Relaxed structures from a DFT study of Fe on Ge's site at the Lomer edge dislocation in Ge (Fd-3m)

They can include metastable forms and reference structures, such as a clean host or a free molecule. Learned potentials proposed many of the starting structures, and made any amorphous part.

The defect in the dipole's cell (FeGe559, charge -1, net moment 5 μB), relaxed in r2SCAN:
560
Lattice="19.962 -20.1924 -2.0262 19.9653 20.1924 1.9898 0 0 16.0607" pbc="T T T"
Ge 30.607 -4.753 -0.073
Ge 20.046 -18.037 -0.018
Ge 22.15 -16.592 -0.021
Ge 18.171 -16.547 -0.016
Ge 20.489 -12.27 -0.019
Ge 24.497 -12.275 -0.022
Ge 16.585 -12.212 -0.014
Ge 12.657 -12.088 -0.012
Ge 26.564 -10.852 -0.024
Ge 10.644 -10.764 -0.01
Ge 14.66 -10.765 -0.013
Ge 18.557 -10.794 -0.016
Ge 22.498 -10.82 -0.022
Ge 8.647 -6.773 -0.008
Ge 12.642 -6.772 -0.012
Ge 16.518 -6.608 -0.014
Ge 20.395 -6.491 -0.02
Ge 24.431 -6.45 -0.027
Ge 28.566 -6.307 -0.045
Ge 32.651 -6.307 -0.049
Ge 10.643 -5.475 -0.01
Ge 6.783 -5.265 -0.008
Ge 14.506 -5.265 -0.012
Ge 18.355 -5.057 -0.017
Ge 22.337 -5.035 -0.022
Ge 26.406 -4.955 -0.033
Ge 34.81 -4.955 -0.041
Ge 9.399 -1.31 -0.01
Ge 11.891 -1.311 -0.01
Ge 5.636 -0.822 -0.004
Ge 15.653 -0.821 -0.016
Ge 1.604 -0.746 -0.002
Ge 19.686 -0.747 -0.017
Ge 23.728 -0.695 -0.023
Ge 37.491 -0.693 -0.038
Ge 27.819 -0.549 -0.025
Ge 33.4 -0.548 -0.032
Ge 19.68 -19.446 1.989
Ge 22.332 -15.159 1.988
Ge 18.357 -15.129 1.99
Ge 20.394 -13.696 1.989
Ge 24.421 -13.74 1.986
Ge 16.516 -13.583 1.994
Ge 10.644 -9.427 1.997
Ge 14.661 -9.424 1.994
Ge 18.559 -9.398 1.992
Ge 22.501 -9.367 1.986
Ge 26.573 -9.341 1.98
Ge 30.608 -9.331 1.976
Ge 8.631 -8.104 1.999
Ge 12.656 -8.103 1.996
Ge 16.586 -7.979 1.993
Ge 20.488 -7.919 1.989
Ge 24.503 -7.917 1.982
Ge 28.584 -7.819 1.972
Ge 10.644 -4.173 1.998
Ge 6.87 -3.903 1.999
Ge 14.421 -3.903 1.996
Ge 18.173 -3.64 1.99
Ge 22.157 -3.6 1.986
Ge 26.272 -3.497 1.978
Ge 34.945 -3.497 1.971
Ge 30.609 -3.247 1.967
Ge 8.872 -2.598 1.998
Ge 12.417 -2.6 1.997
Ge 5.191 -2.219 2.003
Ge 16.098 -2.218 1.992
Ge 20.05 -2.155 1.99
Ge 24.073 -2.112 1.986
Ge 37.143 -2.111 1.97
Ge 28.24 -1.968 1.978
Ge 32.976 -1.967 1.972
Ge 8.274 1.972 2.001
Ge 13.016 1.972 1.995
Ge 4.105 2.112 2.005
Ge 17.186 2.113 1.991
Ge 21.207 2.155 1.988
Ge 25.152 2.223 1.988
Ge 36.066 2.224 1.977
Ge 28.837 2.601 1.979
Ge 32.381 2.599 1.978
Ge 10.644 3.242 1.998
Ge 6.302 3.497 2.001
Ge 14.987 3.496 1.995
Ge 19.102 3.601 1.991
Ge 23.081 3.645 1.989
Ge 26.834 3.905 1.982
Ge 34.383 3.905 1.978
Ge 30.609 4.175 1.98
Ge 8.622 7.831 1.998
Ge 12.671 7.83 1.996
Ge 16.757 7.917 1.996
Ge 20.766 7.922 1.988
Ge 24.668 7.981 1.984
Ge 28.597 8.104 1.981
Ge 10.646 9.343 1.99
Ge 14.689 9.34 1.997
Ge 18.755 9.371 1.991
Ge 22.696 9.4 1.985
Ge 26.593 9.426 1.983
Ge 24.736 13.585 1.983
Ge 16.824 13.742 1.99
Ge 20.859 13.702 1.988
Ge 22.898 15.134 1.986
Ge 18.917 15.159 1.988
Ge 20.044 -18.038 3.997
Ge 22.148 -16.594 3.994
Ge 18.17 -16.547 3.996
Ge 20.49 -12.27 3.997
Ge 24.501 -12.27 3.991
Ge 16.585 -12.211 4.001
Ge 12.657 -12.087 4.003
Ge 10.644 -10.764 4.005
Ge 14.661 -10.765 4.002
Ge 18.558 -10.793 4
Ge 22.499 -10.819 3.994
Ge 26.57 -10.843 3.99
Ge 8.647 -6.773 4.007
Ge 12.642 -6.772 4.003
Ge 16.519 -6.608 4.001
Ge 20.395 -6.491 3.996
Ge 24.431 -6.451 3.992
Ge 28.561 -6.309 3.988
Ge 32.657 -6.309 3.985
Ge 10.643 -5.475 4.005
Ge 6.782 -5.265 4.007
Ge 14.506 -5.265 4.003
Ge 18.355 -5.057 3.998
Ge 22.337 -5.034 3.995
Ge 26.403 -4.954 3.991
Ge 34.813 -4.955 3.983
Ge 30.608 -4.772 3.987
Ge 9.398 -1.31 4.005
Ge 11.891 -1.311 4.005
Ge 5.635 -0.822 4.011
Ge 15.653 -0.821 3.999
Ge 1.603 -0.747 4.013
Ge 19.687 -0.747 3.998
Ge 23.728 -0.696 3.995
Ge 37.49 -0.695 3.979
Ge 27.832 -0.558 3.99
Ge 33.387 -0.557 3.984
Ge 7.864 0.556 4.009
Ge 13.424 0.556 4.002
Ge 3.759 0.694 4.013
Ge 17.529 0.695 3.998
Ge 21.572 0.747 3.995
Ge 25.602 0.823 3.993
Ge 35.616 0.824 3.981
Ge 29.362 1.313 3.987
Ge 31.855 1.312 3.987
Ge 10.645 4.778 4.006
Ge 6.436 4.96 4.009
Ge 14.855 4.959 4.002
Ge 18.921 5.034 3.999
Ge 22.897 5.063 3.995
Ge 26.748 5.266 3.99
Ge 34.47 5.266 3.985
Ge 30.61 5.477 3.987
Ge 8.594 6.311 4.006
Ge 12.696 6.311 4.004
Ge 16.83 6.451 4.003
Ge 20.859 6.496 3.997
Ge 24.736 6.61 3.991
Ge 28.612 6.773 3.989
Ge 32.606 6.775 3.985
Ge 18.753 10.824 3.999
Ge 22.694 10.796 3.993
Ge 26.592 10.767 3.991
Ge 14.681 10.851 4
Ge 24.668 12.213 3.991
Ge 16.751 12.275 3.998
Ge 20.764 12.274 3.995
Ge 12.669 12.374 3.995
Ge 19.098 16.593 3.997
Ge 23.082 16.552 3.995
Ge 21.204 18.037 3.995
Ge 19.68 -19.446 6.005
Ge 22.331 -15.159 6.001
Ge 18.354 -15.132 6.006
Ge 20.392 -13.699 6.003
Ge 24.421 -13.741 5.997
Ge 16.515 -13.583 6.009
Ge 10.644 -9.427 6.013
Ge 14.661 -9.425 6.009
Ge 18.559 -9.398 6.007
Ge 22.502 -9.367 6.002
Ge 26.574 -9.341 6
Ge 30.608 -9.332 5.997
Ge 8.631 -8.104 6.014
Ge 12.656 -8.103 6.011
Ge 16.586 -7.979 6.009
Ge 20.488 -7.919 6.005
Ge 24.503 -7.917 6.002
Ge 28.585 -7.818 6.005
Ge 10.644 -4.173 6.013
Ge 6.87 -3.903 6.014
Ge 14.421 -3.903 6.011
Ge 18.173 -3.64 6.005
Ge 22.157 -3.6 6.003
Ge 26.273 -3.496 6.002
Ge 34.946 -3.497 5.995
Ge 30.61 -3.247 6.007
Ge 8.872 -2.598 6.013
Ge 12.417 -2.6 6.012
Ge 5.191 -2.219 6.018
Ge 16.098 -2.218 6.007
Ge 20.05 -2.155 6.005
Ge 24.073 -2.112 6.004
Ge 37.143 -2.111 5.988
Ge 28.241 -1.968 6.002
Ge 32.976 -1.968 5.996
Ge 8.274 1.972 6.016
Ge 13.015 1.972 6.009
Ge 4.104 2.112 6.02
Ge 17.186 2.113 6.006
Ge 21.208 2.154 6.003
Ge 25.152 2.223 5.997
Ge 36.065 2.224 5.986
Ge 28.837 2.6 5.996
Ge 32.38 2.599 5.995
Ge 10.644 3.241 6.013
Ge 6.302 3.497 6.016
Ge 14.986 3.496 6.01
Ge 19.103 3.599 6.006
Ge 23.081 3.644 6
Ge 26.834 3.904 5.997
Ge 34.382 3.904 5.993
Ge 30.609 4.175 5.994
Ge 8.622 7.831 6.014
Ge 12.67 7.831 6.012
Ge 16.752 7.922 6.008
Ge 20.765 7.923 6.004
Ge 24.667 7.981 5.999
Ge 28.597 8.104 5.997
Ge 10.645 9.342 6.013
Ge 14.683 9.349 6.01
Ge 18.753 9.372 6.007
Ge 22.695 9.401 6
Ge 26.592 9.426 5.998
Ge 24.736 13.584 5.999
Ge 16.825 13.741 6.008
Ge 20.858 13.701 6.004
Ge 22.898 15.134 6.002
Ge 18.916 15.159 6.005
Ge 20.045 -18.037 8.012
Ge 22.149 -16.592 8.009
Ge 18.168 -16.55 8.013
Ge 20.488 -12.271 8.011
Ge 24.497 -12.275 8.004
Ge 16.584 -12.212 8.016
Ge 12.657 -12.088 8.018
Ge 26.563 -10.852 8.003
Ge 10.643 -10.764 8.02
Ge 14.66 -10.765 8.017
Ge 18.557 -10.794 8.014
Ge 22.497 -10.821 8.008
Ge 8.647 -6.773 8.022
Ge 12.642 -6.772 8.018
Ge 16.518 -6.608 8.017
Ge 20.395 -6.491 8.012
Ge 24.432 -6.45 8.01
Ge 28.566 -6.307 8.022
Ge 32.652 -6.307 8.019
Ge 10.643 -5.475 8.021
Ge 6.783 -5.265 8.022
Ge 14.506 -5.265 8.018
Ge 18.355 -5.058 8.014
Ge 22.337 -5.035 8.012
Ge 26.406 -4.955 8.014
Ge 34.811 -4.955 8.006
Ge 30.609 -4.753 8.047
Ge 9.398 -1.31 8.021
Ge 11.891 -1.311 8.02
Ge 5.635 -0.822 8.026
Ge 15.653 -0.821 8.015
Ge 1.603 -0.747 8.028
Ge 19.686 -0.747 8.013
Ge 23.728 -0.695 8.012
Ge 37.49 -0.694 7.997
Ge 27.818 -0.549 8.006
Ge 33.4 -0.549 7.999
Ge 7.864 0.556 8.024
Ge 13.424 0.556 8.017
Ge 3.759 0.694 8.027
Ge 17.529 0.695 8.013
Ge 21.571 0.746 8.011
Ge 25.599 0.828 8.003
Ge 35.62 0.83 7.992
Ge 29.362 1.309 8.003
Ge 31.856 1.309 8.003
Ge 10.645 4.778 8.02
Ge 6.436 4.959 8.023
Ge 14.855 4.959 8.017
Ge 18.922 5.034 8.012
Ge 22.899 5.059 8.009
Ge 26.748 5.265 8.005
Ge 34.47 5.265 8.001
Ge 30.61 5.475 8.003
Ge 8.593 6.311 8.022
Ge 12.696 6.311 8.02
Ge 16.83 6.452 8.014
Ge 20.861 6.494 8.011
Ge 24.736 6.609 8.006
Ge 28.612 6.772 8.004
Ge 32.606 6.774 8
Ge 18.753 10.825 8.015
Ge 22.694 10.795 8.008
Ge 26.592 10.766 8.006
Ge 14.681 10.851 8.02
Ge 24.668 12.213 8.006
Ge 16.751 12.275 8.018
Ge 20.764 12.273 8.011
Ge 12.669 12.373 8.028
Ge 19.098 16.593 8.014
Ge 23.082 16.552 8.01
Ge 21.204 18.037 8.01
Ge 19.68 -19.446 10.02
Ge 22.332 -15.159 10.017
Ge 18.354 -15.133 10.021
Ge 20.392 -13.699 10.018
Ge 24.422 -13.74 10.014
Ge 16.515 -13.584 10.024
Ge 10.644 -9.428 10.028
Ge 14.66 -9.425 10.024
Ge 18.557 -9.399 10.022
Ge 22.499 -9.368 10.016
Ge 26.567 -9.352 10.007
Ge 30.608 -9.321 10.014
Ge 8.631 -8.104 10.03
Ge 12.656 -8.103 10.026
Ge 16.585 -7.98 10.024
Ge 20.485 -7.92 10.02
Ge 24.5 -7.92 10.017
Ge 28.564 -7.826 10.036
Ge 10.644 -4.173 10.028
Ge 6.87 -3.903 10.03
Ge 14.42 -3.903 10.026
Ge 18.172 -3.64 10.021
Ge 22.156 -3.599 10.018
Ge 26.28 -3.495 10.025
Ge 34.939 -3.495 10.017
Ge 8.872 -2.598 10.028
Ge 12.417 -2.6 10.027
Ge 5.191 -2.219 10.033
Ge 16.098 -2.218 10.022
Ge 20.05 -2.155 10.02
Ge 24.077 -2.115 10.019
Ge 37.14 -2.114 10.004
Ge 28.252 -1.965 10.003
Ge 32.965 -1.965 9.997
Ge 8.274 1.972 10.031
Ge 13.016 1.972 10.024
Ge 4.104 2.112 10.035
Ge 17.186 2.113 10.021
Ge 21.208 2.155 10.018
Ge 25.155 2.218 10.015
Ge 36.062 2.22 10.004
Ge 28.838 2.599 10.012
Ge 32.379 2.597 10.011
Ge 10.644 3.242 10.028
Ge 6.302 3.497 10.031
Ge 14.987 3.496 10.025
Ge 19.102 3.6 10.021
Ge 23.084 3.642 10.017
Ge 26.834 3.902 10.011
Ge 34.382 3.902 10.008
Ge 30.609 4.174 10.01
Ge 8.621 7.831 10.03
Ge 12.67 7.83 10.027
Ge 16.757 7.917 10.021
Ge 20.766 7.921 10.018
Ge 24.668 7.98 10.014
Ge 28.597 8.103 10.012
Ge 10.645 9.343 10.035
Ge 14.689 9.34 10.024
Ge 18.755 9.371 10.022
Ge 22.696 9.4 10.015
Ge 26.593 9.426 10.013
Ge 24.736 13.584 10.014
Ge 16.824 13.742 10.027
Ge 20.859 13.702 10.02
Ge 22.898 15.134 10.017
Ge 18.917 15.159 10.022
Ge 30.611 -3.225 10.087
Ge 20.045 -18.037 12.027
Ge 18.168 -16.55 12.028
Ge 22.15 -16.592 12.024
Ge 20.488 -12.271 12.027
Ge 24.499 -12.273 12.021
Ge 16.585 -12.212 12.031
Ge 12.657 -12.088 12.033
Ge 10.643 -10.764 12.035
Ge 14.66 -10.765 12.032
Ge 18.557 -10.794 12.03
Ge 22.497 -10.821 12.023
Ge 26.565 -10.849 12.02
Ge 8.648 -6.773 12.037
Ge 12.641 -6.772 12.034
Ge 16.515 -6.609 12.031
Ge 20.386 -6.491 12.026
Ge 24.416 -6.448 12.022
Ge 28.588 -6.284 12.019
Ge 32.629 -6.283 12.015
Ge 10.643 -5.475 12.036
Ge 6.785 -5.265 12.038
Ge 14.504 -5.265 12.033
Ge 18.349 -5.058 12.028
Ge 22.325 -5.036 12.025
Ge 26.402 -4.981 12.021
Ge 34.815 -4.98 12.013
Fe 30.609 -4.801 12.017
Ge 9.398 -1.31 12.036
Ge 11.891 -1.311 12.035
Ge 5.635 -0.822 12.041
Ge 15.653 -0.821 12.03
Ge 1.603 -0.746 12.043
Ge 19.687 -0.747 12.028
Ge 23.729 -0.696 12.025
Ge 37.49 -0.694 12.01
Ge 27.827 -0.563 12.02
Ge 33.392 -0.563 12.014
Ge 7.864 0.556 12.039
Ge 13.424 0.556 12.032
Ge 3.759 0.694 12.043
Ge 17.529 0.695 12.028
Ge 21.572 0.746 12.025
Ge 25.605 0.821 12.023
Ge 35.614 0.822 12.012
Ge 29.361 1.305 12.018
Ge 31.856 1.304 12.017
Ge 10.645 4.778 12.036
Ge 6.436 4.959 12.039
Ge 14.855 4.959 12.032
Ge 18.921 5.034 12.028
Ge 22.899 5.059 12.024
Ge 26.748 5.264 12.02
Ge 34.47 5.264 12.015
Ge 30.61 5.475 12.017
Ge 8.592 6.311 12.037
Ge 12.697 6.311 12.035
Ge 16.83 6.452 12.031
Ge 20.861 6.494 12.027
Ge 24.737 6.609 12.021
Ge 28.612 6.772 12.019
Ge 32.606 6.773 12.015
Ge 14.688 10.841 12.028
Ge 18.755 10.823 12.029
Ge 22.696 10.795 12.023
Ge 26.593 10.766 12.021
Ge 24.669 12.213 12.022
Ge 16.753 12.272 12.033
Ge 20.766 12.273 12.026
Ge 19.098 16.594 12.029
Ge 23.083 16.553 12.025
Ge 21.204 18.037 12.025
Ge 12.689 12.366 12.058
Ge 30.608 -3.225 13.95
Ge 19.681 -19.446 14.035
Ge 22.332 -15.159 14.033
Ge 18.354 -15.132 14.036
Ge 20.392 -13.699 14.034
Ge 24.422 -13.74 14.029
Ge 16.515 -13.583 14.039
Ge 10.644 -9.428 14.043
Ge 14.661 -9.425 14.04
Ge 18.558 -9.399 14.038
Ge 22.499 -9.368 14.031
Ge 26.567 -9.352 14.032
Ge 30.609 -9.321 14.02
Ge 8.631 -8.104 14.045
Ge 12.656 -8.103 14.041
Ge 16.585 -7.98 14.039
Ge 20.486 -7.92 14.034
Ge 24.5 -7.919 14.027
Ge 28.565 -7.827 14.002
Ge 10.644 -4.173 14.043
Ge 6.87 -3.903 14.045
Ge 14.421 -3.903 14.041
Ge 18.172 -3.639 14.035
Ge 22.156 -3.599 14.031
Ge 26.279 -3.495 14.017
Ge 34.939 -3.495 14.01
Ge 8.872 -2.598 14.043
Ge 12.417 -2.6 14.043
Ge 5.191 -2.219 14.049
Ge 16.098 -2.218 14.038
Ge 20.05 -2.155 14.036
Ge 24.077 -2.115 14.031
Ge 37.14 -2.114 14.015
Ge 28.251 -1.965 14.038
Ge 32.965 -1.965 14.032
Ge 8.274 1.972 14.047
Ge 13.016 1.972 14.04
Ge 17.186 2.113 14.036
Ge 21.208 2.155 14.033
Ge 25.156 2.219 14.03
Ge 36.062 2.22 14.019
Ge 28.839 2.599 14.023
Ge 32.379 2.597 14.023
Ge 10.644 3.242 14.043
Ge 6.302 3.497 14.046
Ge 14.987 3.496 14.04
Ge 19.103 3.601 14.036
Ge 23.084 3.642 14.032
Ge 26.835 3.903 14.027
Ge 34.382 3.903 14.023
Ge 30.609 4.174 14.024
Ge 8.622 7.831 14.045
Ge 12.67 7.831 14.042
Ge 16.755 7.919 14.039
Ge 20.766 7.921 14.034
Ge 24.668 7.98 14.029
Ge 28.597 8.103 14.027
Ge 10.645 9.342 14.043
Ge 14.687 9.343 14.04
Ge 18.755 9.371 14.037
Ge 22.696 9.4 14.031
Ge 26.593 9.426 14.029
Ge 24.74 13.584 14.029
Ge 16.839 13.745 14.038
Ge 20.867 13.701 14.034
Ge 22.904 15.134 14.032
Ge 18.928 15.158 14.035
Ge 4.105 2.112 14.05
Ge 13.424 0.556 16.047
Ge 17.529 0.695 16.044
Ge 21.571 0.747 16.04
Ge 25.599 0.828 16.043
Ge 35.62 0.83 16.032
Ge 29.362 1.31 16.032
Ge 31.856 1.31 16.032
Ge 14.855 4.959 16.048
Ge 18.921 5.035 16.044
Ge 22.9 5.059 16.04
Ge 26.748 5.265 16.034
Ge 34.47 5.265 16.03
Ge 30.61 5.475 16.032
Ge 12.697 6.311 16.049
Ge 16.83 6.453 16.047
Ge 20.861 6.494 16.042
Ge 24.737 6.609 16.037
Ge 28.612 6.773 16.035
Ge 32.606 6.774 16.031
Ge 18.755 10.824 16.045
Ge 22.696 10.795 16.038
Ge 26.593 10.766 16.036
Ge 24.669 12.213 16.037
Ge 16.753 12.273 16.043
Ge 20.767 12.273 16.041
Ge 12.689 12.366 16.025
Ge 19.099 16.594 16.042
Ge 23.083 16.553 16.04
Ge 21.204 18.037 16.041
Ge 7.864 0.556 16.054
Ge 3.76 0.694 16.058
Ge 10.646 4.778 16.051
Ge 6.436 4.959 16.055
Ge 8.592 6.311 16.052
Ge 14.688 10.841 16.053
